Computed values

r2SCAN gives hexagonal GdNi3 intermetallic (P63/mmc) an energy of formation of -0.32 eV/atom.
r2SCAN predicts that tetragonal Sc5Pt9ZnSn4 intermetallic (I-4) has an energy of formation of -0.98 eV/atom.
r2SCAN gives hafnium tin carbide MAX phase an energy of formation of -0.83 eV/atom.
r2SCAN predicts that orthorhombic BGdS3 (Pna21) has an energy of formation of -1.43 eV/atom.
r2SCAN predicts that orthorhombic BO4V2 (Pnma) has an energy of formation of -2.57 eV/atom.
revTPSS gives trigonal Hf2NSb2 (P-3m1) an energy of formation of -0.93 eV/atom.
HSE06 predicts that orthorhombic magnesium orthotitanate (Pnma) has an energy of formation of -2.95 eV/atom. As measured, Mg2TiO4 (Fd-3m) has a formation enthalpy of -2165 kJ/mol, or -3.2056 eV/atom (298 K).
r2SCAN gives trigonal Hf2N2Te (P-3m1) an energy of formation of -1.63 eV/atom.
r2SCAN predicts that orthorhombic CuSSb (Pnma) has an energy of formation of -0.20 eV/atom.
r²SCANh predicts that monoclinic O10P2TiW (P21) has an energy of formation of -2.57 eV/atom.
r2SCAN predicts that tetragonal Ga3AlN4 (gallium aluminum nitride) (I-42m) has an energy of formation of -0.89 eV/atom.
r²SCAN+rVV10 gives tetragonal O2STeTh2 (P4/nmm) an energy of formation of -3.17 eV/atom.
r2SCAN predicts that trigonal Ni2Cu5Sn4Sb4 (nickel copper tin antimonide) (P-3m1) has an energy of formation of -0.04 eV/atom.
r²SCAN+rVV10 predicts that tetragonal Ti3Cu2CdGa6 intermetallic (P4/mmm) has an energy of formation of -0.36 eV/atom.
r2SCAN gives orthorhombic V3Pd22In7 intermetallic (Cmmm) an energy of formation of -0.45 eV/atom.
r²SCAN+U gives double perovskite CoFeLa2O6 (R-3) an energy of formation of -2.71 eV/atom.